Q: What does PET-OMat-S (machine-learned potential) give for Fe5Ge [Cmmm] (remark: without LO-TO splitting)?
A: The highest zone-center phonon frequency is 294 cm⁻¹.

Task: estimate the HISS result for Ga2Ni2RuCuTa2 [C222] (remark: without LO-TO splitting).
Answer: highest zone-center phonon frequency 253 cm⁻¹

Q: What does GGA-PBEsol give for Sc6AlN7 [Immm] (-1.6% biaxial strain in the (001) plane) (remark: without LO-TO splitting)?
A: The highest zone-center phonon frequency is 700 cm⁻¹.

Task: estimate the GGA-PBEsol result for Al5P2As3 [I-4m2] (remark: without LO-TO splitting).
Answer: highest zone-center phonon frequency 440 cm⁻¹

Q: What does r²SCAN give for AlMoNbTi [P4mm] (+5.4% shear strain between [001] and [110]) (remark: without LO-TO splitting)?
A: The highest zone-center phonon frequency is 328 cm⁻¹.

Task: estimate the r²SCAN result for TiW2SiC4 [P3m1] (-1% biaxial strain in the (0001) plane) (remark: without LO-TO splitting).
Answer: highest zone-center phonon frequency 757 cm⁻¹

Q: What does PET-OMat-S (machine-learned potential) give for L12 TiPt3 [Pm-3m] (at 4 GPa) (remark: without LO-TO splitting)?
A: The highest zone-center phonon frequency is 177 cm⁻¹.

Task: estimate the MACE-MPA-0 (machine-learned potential) result for AlNiCrTi [F-43m] (+2.4% uniaxial strain along [001], other dimensions held) (remark: without LO-TO splitting).
Answer: highest zone-center phonon frequency 285 cm⁻¹

Q: What does GGA-PBEsol give for Ag2ZnGeSeTe3 [Cm] (on the lattice of Ag2CdGeSeTe3) (remark: without LO-TO splitting)?
A: The highest zone-center phonon frequency is 214 cm⁻¹.

Task: estimate the SevenNet-l3i5 (machine-learned potential) result for LaRhIn2 [Cmcm] (remark: without LO-TO splitting).
Answer: highest zone-center phonon frequency 135 cm⁻¹

Q: What does HSE give for CaCo2Ge2 [I4/mmm] (on the lattice of BaCo2Ge2) (remark: without LO-TO splitting)?
A: The highest zone-center phonon frequency is 288 cm⁻¹.

Task: estimate the HSE result for InAuMg [F-43m] (remark: without LO-TO splitting).
Answer: highest zone-center phonon frequency 203 cm⁻¹